DFT results

1. low-density amorphous structure of InGaZnO₄ at 5.53 grams per cubic centimetre, In atom (with a share of the trapped electrons; neighbours O at 2.11, 2.25 and 2.32 Å; nearest metal Ga at 3.12 Å; 3.23 Å from the defect) at interstitial H (charge -1; as a hydroxyl; nearest metals Ga at 2.3 Å, Ga at 2.4 Å, Ga at 3.0 Å, Ga at 3.0 Å and Ga at 3.1 Å): HSE06 on r2SCAN geometries (remark: such values missed their lab check, which had only other elements; a learned potential made the glass; metals trap two of the electrons, and in HSE06 such forms are almost never as stable as charge +1; includes a lasting rearrangement of the glass) quadrupole coupling constant C_Q of ¹¹⁵In 223 MHz, quadrupolar asymmetry 0.82